{"formula": "AlZn₄Au₅", "sg": "P4/mmm", "case": "zinc-site nickel (next to 1 Al, 8 Au and 5 Zn), 1 in 16", "xc": "r2SCAN+rVV10", "DOS within ~0.4 eV of EF [states/eV per atom]": 0.239}
{"formula": "BaGaP2O8", "sg": "P-3", "case": "Ge substituting for P, 1 in 6", "xc": "r2SCAN+SOC", "DOS within ~0.4 eV of EF [states/eV per atom]": 0.735}
{"formula": "MnP-type nickel germanide", "xc": "r2SCAN meta-GGA", "DOS within ~0.4 eV of EF [states/eV per atom]": 0.305}
{"formula": "La3Ru2Sn7", "sg": "P2/m", "case": "neutral La interstitial, 24-atom cell", "xc": "rMS-RPBEl", "DOS within ~0.4 eV of EF [states/eV per atom]": 0.538}
{"formula": "Ga₂PtIrBa", "sg": "P4/nmm", "xc": "DFT-LDA", "DOS within ~0.4 eV of EF [states/eV per atom]": 0.451}
{"formula": "TaMoS3Se", "sg": "Cm", "xc": "DFT (PBEsol)", "DOS within ~0.4 eV of EF [states/eV per atom]": 0.374}
{"formula": "Ti₄BTe₂", "sg": "I4/m", "case": "neutral tellurium-site vacancy, 28-atom cell", "xc": "DFT (PBEsol)", "DOS within ~0.4 eV of EF [states/eV per atom]": 0.929}
{"formula": "Al₃Ni₂Pt", "sg": "P4/mmm", "xc": "OFR2", "DOS within ~0.4 eV of EF [states/eV per atom]": 0.404}
{"formula": "ordered RhZn₂Ge₀.₅Si₀.₅", "sg": "P6̄m2", "case": "rhodium-site gold (next to 3 Ge and 8 Zn), 1 in 8", "xc": "DFT (PBEsol)", "DOS within ~0.4 eV of EF [states/eV per atom]": 0.189}
{"formula": "AgPt₃La₂Si₄", "sg": "P4̄m2", "case": "silicon-site germanium (site 1 of 3), 12.5% Ge", "xc": "rVV10", "DOS within ~0.4 eV of EF [states/eV per atom]": 0.462}
{"formula": "Zr₅Ge₃", "sg": "Fmmm", "case": "neutral interstitial hydrogen, 32-atom cell", "xc": "DFT-LDA", "DOS within ~0.4 eV of EF [states/eV per atom]": 0.879}
{"formula": "Sn₄InPd₃Sr₂", "sg": "P4̄m2", "case": "neutral palladium-site vacancy (8-fold site), 30-atom cell", "xc": "DFT (PBEsol)", "DOS within ~0.4 eV of EF [states/eV per atom]": 0.435}
{"formula": "InNi₃", "sg": "P6₃/mmc", "xc": "r2SCAN meta-GGA", "DOS within ~0.4 eV of EF [states/eV per atom]": 0.854, "spin polarization near the Fermi level [%]": -40.38, "largest single-site spin moment (m_max) [Bohr magnetons]": 0.267}
{"formula": "Nb2TiSnS4Se4", "sg": "C2/m", "xc": "rMS-RPBEl", "DOS within ~0.4 eV of EF [states/eV per atom]": 0.356}
{"formula": "WZnN₂", "sg": "P6₃mc", "xc": "HSE06 hybrid DFT", "DOS within ~0.4 eV of EF [states/eV per atom]": 0.015}
{"formula": "Mg2Sc4SnSi3", "sg": "Amm2", "xc": "DFT (PBEsol)", "DOS within ~0.4 eV of EF [states/eV per atom]": 0.421, "enthalpy of mixing ΔH_mix from the P4/mbm end members MgSc₂Sn₂ and MgSc₂Si₂ [meV per atom]": 21.19}
{"formula": "Pd₅Ti₃", "sg": "P4/mmm", "case": "titanium-site indium (next to 9 Pd and 5 Ti), 8.33% In", "xc": "HSE06 hybrid DFT", "DOS within ~0.4 eV of EF [states/eV per atom]": 0.435}
{"formula": "Hf2CoAl8", "sg": "P4/mmm", "xc": "BEEF-vdW", "DOS within ~0.4 eV of EF [states/eV per atom]": 0.378}
{"formula": "IrAl5", "sg": "I4/mcm", "xc": "optB88-vdW", "DOS within ~0.4 eV of EF [states/eV per atom]": 0.315}
{"formula": "V2Cl3Br3", "sg": "P-62m", "xc": "r2SCAN+rVV10", "DOS within ~0.4 eV of EF [states/eV per atom]": 0.500, "spin polarization near the Fermi level [%]": 99.98, "largest single-site spin moment (m_max) [Bohr magnetons]": 1.938}
{"formula": "Ru6CoCuAl8", "sg": "P4/mmm", "case": "Au substituting for Co, 1 in 4", "xc": "r2SCAN meta-GGA", "DOS within ~0.4 eV of EF [states/eV per atom]": 0.518}
{"formula": "Nb₃TiS₈", "sg": "P3̄m1", "xc": "optPBE-vdW", "DOS within ~0.4 eV of EF [states/eV per atom]": 0.533, "enthalpy of mixing ΔH_mix from the P3̄m1 end members TiS₂ and NbS₂ [meV per atom]": 0.188}
{"formula": "Pt₂Pd₃Mn", "sg": "C2", "xc": "PBEsol+SOC", "remark": "not the ground state", "DOS within ~0.4 eV of EF [states/eV per atom]": 1.072, "largest single-site spin moment (m_max) [Bohr magnetons]": 3.868, "largest orbital moment magnitude on any atom [Bohr magnetons]": 0.031}
{"formula": "NiMn₂Sr₃O₉", "sg": "P3̄m1", "xc": "r2SCAN meta-GGA", "remark": "doubtful", "DOS within ~0.4 eV of EF [states/eV per atom]": 0.547}
{"formula": "SnPd₅", "sg": "R32", "case": "neutral interstitial hydrogen, 24-atom cell", "xc": "HSE06 hybrid DFT", "DOS within ~0.4 eV of EF [states/eV per atom]": 0.398}
{"formula": "ScHfPt4In2", "sg": "P-6m2", "xc": "r2SCAN-L", "DOS within ~0.4 eV of EF [states/eV per atom]": 0.509}
{"formula": "Ga₄PtY", "sg": "P2₁/m", "case": "neutral gallium-site vacancy (6-fold site), 24-atom cell", "xc": "vdW-DF2", "DOS within ~0.4 eV of EF [states/eV per atom]": 0.330}
{"formula": "Au₂Ca₂Ba", "sg": "Cmc2₁", "xc": "GAM", "DOS within ~0.4 eV of EF [states/eV per atom]": 0.719}
{"formula": "In₃Ni₂", "sg": "P3̄m1", "case": "indium-site tantalum (6-fold site), 1 in 18", "xc": "DFT (PBEsol)", "DOS within ~0.4 eV of EF [states/eV per atom]": 0.382}
{"formula": "Ti5Ta", "sg": "P-62m", "case": "Hf substituting for Ta, 1 in 6", "xc": "HSE06 hybrid DFT", "DOS within ~0.4 eV of EF [states/eV per atom]": 0.927}
{"formula": "LaMg₃Ca₂", "sg": "P4/mmm", "xc": "HSE06 hybrid DFT", "DOS within ~0.4 eV of EF [states/eV per atom]": 0.812}
{"formula": "RuCu3Al6", "sg": "P3m1", "case": "neutral Cu vacancy (site 3 of 3), 30-atom cell", "xc": "SCAN", "DOS within ~0.4 eV of EF [states/eV per atom]": 0.243}